Computed values

[HSE06+D3] α-mercuric sulfide (remark: with a line 88% as strong at 347 cm⁻¹): HSE06 frequency of the most intense IR mode = 110 cm^-1
[r²SCAN+rVV10, for the best-conducting or the mean polarisation] Zr2Sc3Sb3 in P63/mcm (remark: above a zero of ε1 at 0.94 eV that is too damped to count): energy ħω_pl of the lowest plasma resonance (highest-conductivity or mean polarisation) = 16.41 eV